crystal & symmetry & method & result \\
\hline
LaPt$_{4}$Zn & Cmmm & r2SCAN & mean Bader charge (La) 1.74 e; mean Bader charge (Pt) -0.58 e; mean Bader charge (Zn) 0.56 e \\
Pd$_{14}$CuAs & Amm2 & r2SCAN & mean Bader charge (Pd) -0.04 e; mean Bader charge (Cu) 0.31 e; mean Bader charge (As) 0.24 e \\
NaBa$_{2}$AmO$_{6}$ & Fm-3m & r2SCAN & mean Bader charge (Na) 0.87 e; mean Bader charge (Ba) 1.63 e; mean Bader charge (Am) 2.50 e; mean Bader charge (O) -1.10 e \\
CuIn$_{2}$AsSe$_{2}$ & I-4m2 & r²SCAN+rVV10 & mean Bader charge (Cu) 0.41 e; mean Bader charge (In) 0.97 e; mean Bader charge (As) -0.83 e; mean Bader charge (Se) -0.76 e \\
Pt$_{2}$Si$_{3}$ & Pnma & r2SCAN & mean Bader charge (Pt) -1.41 e; mean Bader charge (Si) 0.94 e \\
UNpO$_{5}$ & C2/c & r²SCAN+U & mean Bader charge (U) 2.87 e; mean Bader charge (Np) 2.77 e; mean Bader charge (O) -1.13 e \\
C$_{4}$H$_{14}$MgN$_{2}$O$_{10}$P$_{2}$ & P2$_{1}$ & r²SCAN+rVV10 & mean Bader charge (N) -1.15 e; mean Bader charge (H) 0.25 e; mean Bader charge (Mg) 1.78 e; mean Bader charge (C) 1.04 e; mean Bader charge (P) 3.66 e; mean Bader charge (O) -1.45 e \\
Y$_{2}$Ni$_{3}$IrGe$_{4}$ & P-4m2 & r2SCAN & mean Bader charge (Y) 1.75 e; mean Bader charge (Ni) -0.48 e; mean Bader charge (Ir) -1.16 e; mean Bader charge (Ge) -0.23 e \\
Pt$_{2}$AgAu$_{9}$ & P4/mmm & r2SCAN & mean Bader charge (Pt) -0.11 e; mean Bader charge (Ag) 0.30 e; mean Bader charge (Au) -0.01 e \\
TaNiIr & Cmcm & r2SCAN & mean Bader charge (Ta) 1.61 e; mean Bader charge (Ni) -0.11 e; mean Bader charge (Ir) -1.50 e \\
La4Mg3In & R-3m & r2SCAN & mean Bader charge (La) 0.81 e; mean Bader charge (Mg) -0.50 e; mean Bader charge (In) -1.73 e \\
Na$_{3}$FeSn$_{3}$S$_{8}$ & R-3m & r2SCAN & mean Bader charge (Na) 0.86 e; mean Bader charge (Fe) 1.23 e; mean Bader charge (Sn) 1.56 e; mean Bader charge (S) -1.06 e \\
MgPdCuGa & F-43m & r2SCAN & mean Bader charge (Mg) 1.61 e; mean Bader charge (Pd) -1.22 e; mean Bader charge (Cu) -0.45 e; mean Bader charge (Ga) 0.07 e \\
Ba$_{2}$MgAg$_{4}$Sn$_{3}$ & P-4m2 & r2SCAN & mean Bader charge (Ba) 1.27 e; mean Bader charge (Mg) 1.37 e; mean Bader charge (Ag) -0.74 e; mean Bader charge (Sn) -0.31 e \\
MnInIBr$_{4}$ & C2/m & r²SCAN+U+rVV10 & mean Bader charge (Mn) 1.25 e; mean Bader charge (In) 1.45 e; mean Bader charge (I) -0.53 e; mean Bader charge (Br) -0.54 e \\
C$_{18}$H$_{22}$NiO$_{14}$ & P-1 & r²SCAN+rVV10 & mean Bader charge (Ni) 1.37 e; mean Bader charge (H) 0.33 e; mean Bader charge (C) 0.48 e; mean Bader charge (O) -1.24 e \\
Ba$_{6}$IrAg$_{2}$Au & P2$_{1}$/c & r2SCAN & mean Bader charge (Ba) 1.04 e; mean Bader charge (Ir) -2.01 e; mean Bader charge (Ag) -1.40 e; mean Bader charge (Au) -1.42 e \\
TaRuB & Pmma & r2SCAN & mean Bader charge (Ta) 1.53 e; mean Bader charge (Ru) -0.63 e; mean Bader charge (B) -0.90 e \\
Ba$_{2}$CuAuN & P4/mmm & r²SCAN+rVV10 & mean Bader charge (Ba) 1.25 e; mean Bader charge (Cu) 0.19 e; mean Bader charge (Au) -1.13 e; mean Bader charge (N) -1.55 e \\
Tl$_{4}$TeCl$_{2}$ & I-42d & r²SCAN+rVV10 & mean Bader charge (Tl) 0.56 e; mean Bader charge (Te) -0.78 e; mean Bader charge (Cl) -0.73 e \\
Y2Pt4GaAl & P-3m1 & r2SCAN & mean Bader charge (Y) 1.83 e; mean Bader charge (Pt) -1.53 e; mean Bader charge (Ga) 0.58 e; mean Bader charge (Al) 1.88 e \\
YCu$_{3}$Pt$_{4}$O$_{12}$ & Im-3 & r²SCAN+U & mean Bader charge (Y) 2.29 e; mean Bader charge (Cu) 1.16 e; mean Bader charge (Pt) 1.57 e; mean Bader charge (O) -1.00 e \\
Mg6PtAu12 & R-3 & r2SCAN & mean Bader charge (Mg) 1.63 e; mean Bader charge (Pt) -1.26 e; mean Bader charge (Au) -0.71 e \\
Na2Mg2P3O9N & P213 & r2SCAN & mean Bader charge (Na) 0.91 e; mean Bader charge (Mg) 1.78 e; mean Bader charge (P) 3.80 e; mean Bader charge (O) -1.62 e; mean Bader charge (N) -2.20 e \\
MgPdAs & P4/nmm & r2SCAN & mean Bader charge (Mg) 1.62 e; mean Bader charge (Pd) -0.59 e; mean Bader charge (As) -1.03 e \\
NaCe$_{5}$Te$_{8}$ & I-4 & r²SCAN+rVV10 & mean Bader charge (Na) 0.86 e; mean Bader charge (Ce) 1.67 e; mean Bader charge (Te) -1.15 e \\
Cs$_{3}$TlMn$_{2}$I$_{8}$ & P-3m1 & r²SCAN+U+rVV10 & mean Bader charge (Cs) 0.86 e; mean Bader charge (Tl) 0.57 e; mean Bader charge (Mn) 1.16 e; mean Bader charge (I) -0.68 e \\
ZnGeO$_{3}$ (zinc metagermanate) & C2/c & r2SCAN & mean Bader charge (Zn) 1.41 e; mean Bader charge (Ge) 2.45 e; mean Bader charge (O) -1.29 e \\
ZrRhAuZn & I-4m2 & r2SCAN & mean Bader charge (Zr) 1.70 e; mean Bader charge (Rh) -0.80 e; mean Bader charge (Au) -1.04 e; mean Bader charge (Zn) 0.14 e \\
Mg$_{4}$In$_{2}$Ga & Cmcm & r2SCAN & mean Bader charge (Mg) 1.42 e; mean Bader charge (In) -1.72 e; mean Bader charge (Ga) -2.24 e \\
Zr2Cr3Ir & Cmcm & r2SCAN & mean Bader charge (Zr) 1.35 e; mean Bader charge (Cr) -0.12 e; mean Bader charge (Ir) -2.34 e \\
RbAg$_{3}$TiSe$_{4}$ & P-43m & r²SCAN+rVV10 & mean Bader charge (Rb) 0.83 e; mean Bader charge (Ag) 0.29 e; mean Bader charge (Ti) 1.65 e; mean Bader charge (Se) -0.84 e \\